## ErPdAl [Pnma]
DFT (r2SCAN) results
superconducting temperature at other mu star without 4f moments (0.10): 0.12 K
superconducting temperature at other mu star without 4f moments (0.16): 0.00 K

## PrPdIn [P6̄2m]
DFT (r2SCAN) results
superconducting temperature at other mu star without 4f moments (0.10): 9.5 K
superconducting temperature at other mu star without 4f moments (0.16): 6.8 K

## TbAu₂Al₂ [P4/nmm]
DFT (r2SCAN) results
superconducting temperature at other mu star without 4f moments (0.10): 0.87 K
superconducting temperature at other mu star without 4f moments (0.16): 0.22 K

## ErIr₃B₂ [P6/mmm]
DFT (r2SCAN) results
superconducting temperature at other mu star without 4f moments (0.10): 8.0 K
superconducting temperature at other mu star without 4f moments (0.16): 5.6 K

## PrAl₂Si₂ [P3̄m1]
DFT (r2SCAN) results
superconducting temperature at other mu star without 4f moments (0.10): 0.00 K
superconducting temperature at other mu star without 4f moments (0.16): 0.00 K

## SmRu2B2 [Fddd]
DFT (r2SCAN) results
superconducting temperature at other mu star without 4f moments (0.10): 0.41 K
superconducting temperature at other mu star without 4f moments (0.16): 0.00 K

## HoPdSn [Pnma]
DFT (r2SCAN) results
superconducting temperature at other mu star without 4f moments (0.10): 0.76 K
superconducting temperature at other mu star without 4f moments (0.16): 0.17 K

## Ho₄PdGa₁₂ [Im3̄m]
DFT (r2SCAN) results
superconducting temperature at other mu star without 4f moments (0.10): 0.00 K
superconducting temperature at other mu star without 4f moments (0.16): 0.00 K